First-principles data

r2SCAN predicts that Fe₂SiN₃ (Cmc2₁, orthorhombic) has a volume of 10.6 Å³/atom.
the study of doping limits (r²SCAN+rVV10, against HSE06's band edges) predicts that HfWSe4Cl2 (C2) has an n-type doping limit (E_CBM − EF) of 0.49 eV.
HSE06+D3 predicts that BiMg₂KTe (Pnnm, orthorhombic) has a calculated bandgap energy of 1.88 eV.
r2SCAN predicts that MgNaSiTeSe₂ (C2/m, monoclinic) has a volume of 25.4 Å³/atom.
r2SCAN predicts that AcN₂ (P3₁21, trigonal) has a theoretical density of 8.79 g/cm3, an energy relative to competing phases of -67 meV per atom, an E_coh of 5.30 eV atom⁻¹ and a DOS at the Fermi level of 0.49 per eV per atom.
r²SCAN+D4 predicts that a (116) slab of Bi₂O₂Te (I4/mmm, tetragonal) has a surface energy σ of 0.55 J/m2.
r2SCAN predicts that MoB₂O₆ (Pmn2₁, orthorhombic) has a B0 of 22 GPa.
HSE06 gives AlNdCaO₄ (Pnma, orthorhombic) (remark: 4f levels left out) a calculated bandgap energy of 5.37 eV.